DFT results

At the PBE0-D3(BJ)//ωB97X-D3(BJ) level, the gas-phase dissociative ionization e⁻ + Si(OMe)3(StBu) → Si(OMe)3⁺ + StBu + 2 e⁻ (remark: not checked against measurements) shows a 0 K thermochemical threshold energy of 10.11 eV.

According to LAK + Boltzmann transport with a constant relaxation time, Nb4BaO6 in P4/mmm (DFT-r2SCAN optimised crystal structure) (remark: the same calculation in r2SCAN missed its lab check on Hall coefficients for a constant mean free path) has a low-field ordinary Hall constant at 295 K for a field applied along the a direction (positive if hole-like) of -3.54 ×10⁻¹⁰ m³/C, a 295 K low-field ordinary Hall coefficient (B along c, electrons negative, holes positive) of 0.416 ×10⁻¹⁰ m³/C and an ordinary RH at 295 K (low-field limit, directional average, negative if electron-like) of -2.22 ×10⁻¹⁰ m³/C.